{"compound": "OH-terminated α-cristobalite SiO₂(101) with 4.9 single Si-OH groups per nm²", "system": "band of the O-H stretch of OH bonded to Si (one mode per cell) at the reacting site before the step B-O-H* + Hf(NMe2)4 → B-O-Hf(NMe2)3* + HNMe2 (earlier: BCl3 binds at O-H and loses Cl as HCl, then H2O replaces the grafted group's Cl with OH, releasing HCl (twice)), in-plane cell area of 1.6 nm²", "method": "rev-vdW-DF2", "remark": "such values missed their lab check in r2SCAN+rVV10", "harmonic frequency [cm-1]": 3629}